{"formula": "W", "sg": "Im-3m", "case": "ordered alloy with Li on 1 of 16 W sites, neutral W15Li cell of symmetry Pm-3m, in tension along [100], other stresses relaxed", "xc": "DFT (r2SCAN)", "[010] lateral strain at a longitudinal tensile strain of 15% [%]": -4.5, "[010] lateral strain at a longitudinal tensile strain of 17.5% [%]": -5.5}
{"formula": "Cu1 I1", "sg": "F-43m", "case": "under [111] uniaxial tensile stress", "xc": "DFT (r2SCAN)", "transverse strain ε⊥ orthogonal to [1-10] and the load under an applied tensile strain of 13.8% [%]": -2.7, "transverse strain ε⊥ orthogonal to [1-10] and the load under an applied tensile strain of 14.4% [%]": -2.6, "transverse strain ε⊥ orthogonal to [1-10] and the load under an applied tensile strain of 15% [%]": 0.9}
{"formula": "As1 B1", "sg": "F-43m", "case": "compressive loading in the [111] direction, uniaxial stress state", "xc": "DFT (r2SCAN)", "strain perpendicular to both the compression axis and [1-10] at 12% axial shortening [%]": 1.8, "strain perpendicular to both the compression axis and [1-10] at 14% axial shortening [%]": 2.3, "strain perpendicular to both the compression axis and [1-10] at 16% axial shortening [%]": 2.8, "strain perpendicular to both the compression axis and [1-10] at 18% axial shortening [%]": 3.4, "strain perpendicular to both the compression axis and [1-10] at 20% axial shortening [%]": 4.1, "strain perpendicular to both the compression axis and [1-10] at 22% axial shortening [%]": 4.9}
{"formula": "Sb2 Te3", "sg": "R-3m", "case": "tetradymite structure, uniaxial tension along [2-1-10], other stresses relaxed", "xc": "r2SCAN+rVV10", "remark": "past the first instability in r2SCAN+rVV10", "transverse strain ε⊥ orthogonal to [01-10] and the load under an applied tensile strain of 27.5% [%]": -15.1}
{"formula": "InAs", "sg": "F-43m", "case": "in compression along [110], other stresses relaxed", "xc": "DFT (r2SCAN)", "transverse strain ε_[001] under an applied compressive strain of 0.8% [%]": 0.4, "transverse strain ε_[001] under an applied compressive strain of 2% [%]": 1.1, "transverse strain ε_[001] under an applied compressive strain of 4% [%]": 2.1, "transverse strain ε_[001] under an applied compressive strain of 6% [%]": 3.1, "transverse strain ε_[001] under an applied compressive strain of 8% [%]": 4.0, "transverse strain ε_[001] under an applied compressive strain of 10% [%]": 5.0}
{"formula": "O2 Zr1", "sg": "Pca21", "case": "polar orthorhombic structure with a > c > b, pulled along [100], all other stress components relaxed to zero", "xc": "DFT (r2SCAN)", "transverse strain ε⊥ orthogonal to [010] and the load under an applied tensile strain of 1% [%]": -0.2, "transverse strain ε⊥ orthogonal to [010] and the load under an applied tensile strain of 2.5% [%]": -0.4, "transverse strain ε⊥ orthogonal to [010] and the load under an applied tensile strain of 3.8% [%]": -0.4, "transverse strain ε⊥ orthogonal to [010] and the load under an applied tensile strain of 4.4% [%]": -0.4, "transverse strain ε⊥ orthogonal to [010] and the load under an applied tensile strain of 5% [%]": -0.4, "transverse strain ε⊥ orthogonal to [010] and the load under an applied tensile strain of 5.3% [%]": -0.3}
{"formula": "Al3 Sc1", "sg": "Pm-3m", "case": "ordered fcc (L1_2), tensile axis ∥ [211], σij = 0 except for the axial component", "xc": "DFT (r2SCAN)", "transverse strain ε⊥ orthogonal to [01-1] and the load under an applied tensile strain of 1% [%]": -0.2, "transverse strain ε⊥ orthogonal to [01-1] and the load under an applied tensile strain of 2.5% [%]": -0.4, "transverse strain ε⊥ orthogonal to [01-1] and the load under an applied tensile strain of 5% [%]": -0.8, "transverse strain ε⊥ orthogonal to [01-1] and the load under an applied tensile strain of 7.5% [%]": -1.3, "transverse strain ε⊥ orthogonal to [01-1] and the load under an applied tensile strain of 10% [%]": -1.9, "transverse strain ε⊥ orthogonal to [01-1] and the load under an applied tensile strain of 12.5% [%]": -2.5}
{"formula": "O1 Sn1", "sg": "P4/nmm", "case": "litharge structure, in tension along [001], other stresses relaxed", "xc": "r2SCAN+rVV10", "transverse strain ε⊥ orthogonal to [100] and the load under an applied tensile strain of 13.8% [%]": -0.7, "transverse strain ε⊥ orthogonal to [100] and the load under an applied tensile strain of 15% [%]": -0.7, "transverse strain ε⊥ orthogonal to [100] and the load under an applied tensile strain of 17.5% [%]": -0.8, "transverse strain ε⊥ orthogonal to [100] and the load under an applied tensile strain of 20% [%]": -0.9}